LAK on r²SCAN geometries run on amorphous InGaZnO₄ cooled from the melt at 270 K/ps, O atom (bonded to 2 Ga and 1 Zn at 1.79 to 2.01 Å), defect-free, melt-quenched sample 2 (remark: such values missed their lab check; a learned potential made the glass; the sign means little, as η is near 1) finished: C_Q(¹⁷O) = 4.70 MHz
r²SCAN+rVV10//rev-vdW-DF2 run on the reaction CH2NH* → CH2* + NH* on Si-terminated tetragonal MoSi2(112) (remark: not checked against measurements) finished: reaction energy relative to isolated adsorbed species, without coadsorbate interactions = -0.72 eV
transition-state theory on rev-vdW-DF2//r²SCAN+rVV10 run on bare NiSi(010), in the setting Pnma, whose b is the shortest axis, MoOCl4 adsorbed, 1.13 nm² cell, gas at 10 Pa (remark: not checked against measurements; the slab has a lower form) finished: log10(θ) at adsorption-desorption equilibrium for the intact molecule, 250 °C, reactions ignored = 0.0
PBE0-D3(BJ)//ωB97X-D3(BJ) run on gaseous Ru(CO)2(NH3), name: amminedicarbonylruthenium (remark: not checked against measurements) finished: ionization energy without geometry relaxation = 6.70 eV, adiabatic ionization energy (AIE) = 6.57 eV, EA_vert = 0.54 eV, EA (adiabatic) = 0.64 eV, VDE of the anion = 0.75 eV
HSE06 on r²SCAN+rVV10 cells run on amorphous Si4O5N2 (remark: a learned potential made the glass) finished: calculated band gap including tail states = 5.65 eV
rev-vdW-DF2//r²SCAN+rVV10 run on Ir(111) at a terrace loading of 8.8 O/nm², etch step *IrO + *O → IrO2(g) (the Ir is an adatom, and takes O from the terrace), periodic surface cell, 1.02 nm² in area (remark: not checked against measurements; a higher saddle may lie on the way) finished: E_act = 0.23 eV
harmonic transition-state theory on optB88-vdW//rev-vdW-DF2 run on reaction Ni(dmap)2* → Ni(CH3N(CH3)CH2C(CH3)O)(dmap)* + H* on Al/Ni-terminated NiAl(110), dmap: 1-dimethylamino-2-propoxide (remark: the same calculation in rev-vdW-DF2 missed its lab check on barriers) finished: log10 k_fwd (s⁻¹) at 200 °C = -1.1, log10 k_fwd (s⁻¹) at 300 °C = 1.4, log10 k_fwd (s⁻¹) at 400 °C = 3.1, log10 of the reverse rate constant in s⁻¹ at 300 °C, per site at unit coverages = -2.4, log10 of the probability of reaction per surface impingement from the gas at 300 °C = 0.0
rev-vdW-DF2 run on Ta(CH₃)₃Cl on Al-terminated Al₃Ta(110) finished: sum of net atomic Bader charges over the adsorbate = -1.83 e, work function change upon adsorption at one adsorbate per 1.4 nm² = -0.26 eV, ω_max of the adsorbate (harmonic) = 2982 cm-1
r²SCAN+rVV10 run on β-Si3N4(0001) with 6.0 OH and 6.0 NH per nm², reaction O-H* + Hf(NO3)4 → O-Hf(NO3)3* + HNO3, 1.50 nm² cell (remark: this method missed its lab check on barriers; includes a surface proton's move; the slab has a lower form) finished: activation barrier from the adsorbed state = 1.07 eV
rev-vdW-DF2 run on Mo((CH3)3CN)2(C2H5)Cl adsorbed on Mo(110) (remark: a bond is so stretched that an adsorbate may be little more than its pieces; some starts fell apart, so it may be short-lived) finished: longest Mo-N bond length in the adsorbate = 1.98 angstrom, C–N bond distance in the adsorbate = 1.48 angstrom
PBEsol ΔSCF on r²SCAN+rVV10 geometries run on NH₂- and H-passivated Si(100)-2×1 (one of each per dimer, NH₂ lining one side of the row and H the other), Cl atom (bonded to Si of the surface) of reacted ClF3 (split into Cl (on Si) and 3 × F (on Si)), surface coverage 0.85 nm⁻² (remark: other products may be lower) finished: Cl 2p3/2 BE (vs. E_vac of the adsorbate-free surface, one-point calibration to experiment) = 204.07 eV
rev-vdW-DF2 run on Ti(CH3CH(CH3)OH)(CH3CH(CH3)O)3N adsorbed on N/Ti-terminated TiN(100) finished: sum of net atomic Bader charges over the adsorbate = -1.20 e, work function change upon adsorption at one adsorbate per 1.34 nm² = -0.15 eV, ω_max of the adsorbate (harmonic) = 3069 cm-1
r²SCAN+rVV10//rev-vdW-DF2 run on SiHCl on Si-terminated NiSi₂(111) (remark: the same calculation in rev-vdW-DF2 missed its lab check) finished: reaction energy to form it from the gases SiH₄, HCl and H₂ = -1.17 eV
rev-vdW-DF2 run on alpha-cristobalite SiO₂ (101) surface carrying 4.9 × 10¹⁴ single silanols/cm², band of the torsion of OH bonded to Si (one mode per cell) at the reacting site before the step O-Hf(C5H5)(NMe2)2* → O-HfH(C5H5)(NMe2)* + MeN=CH2 (earlier: HfCp(NMe2)3 binds at O-H and loses NMe2 as HNMe2), computational cell 1.6 nm² in area (remark: not checked against measurements) finished: per-cell infrared absorption intensity for light polarized normal to the surface = 1.8 km/mol
DFT (PBEsol) run on 4H-SiC (P63mc), Fe migration by the interstitial mechanism, path: the lowest for long-range travel within one plane, charge 0 (remark: a rival form or path lies close; the supercell may bias an open shell's anisotropy; not checked against measurements) finished: lowest eigenvalue of the saddle-point elastic dipole tensor relative to the orientation-averaged ground state (positive for lattice expansion) = -2.8 eV, middle principal value of the elastic dipole difference between the transition state and the orientational average of the ground state, positive for expansion = 7.3 eV, max. principal value of the migration dipole tensor, transition state minus orientational average of the ground state (> 0 for expansion) = 15.7 eV
DD-PBE0 on HSE06 geometries run on monoclinic HfO2 (P21/c), F on O's site next to N on O's site, charge +1, spin 1/2, on the O site with 3 Hf at a mean 2.08 Å and the O site with 3 Hf at a mean 2.08 Å, about C1 symmetry, nucleus: Hf with 6 O at 2.04 to 2.23 Å and 1 N at 2.12 Å, 2.12 Å from the atom with the most spin (remark: this charge is never the stable one) finished: Voronoi spin population of the atom = -0.003 electrons